First-principles data

thermal ALD cycle Mo(C6H6)2 / purge / CH3CH2OH / purge for Mo on Mo(110), doses: 10 Pa for 2 s then 100 Pa for 10 s, with 5 s purges by a mean-field microkinetic model on RPBE//rev-vdW-DF2 (worse than guessing on published processes) (remark: this model missed its lab check; the model has no sink for the precursor's carbon, so any that stays limits growth; no growth of Mo, with solid Mo2C favoured; that may be false, as this functional puts deposition too far uphill; the precursor alone deposits more if its residues can form a compound) → net Mo growth per cycle (300 °C) 0.00 atoms/nm²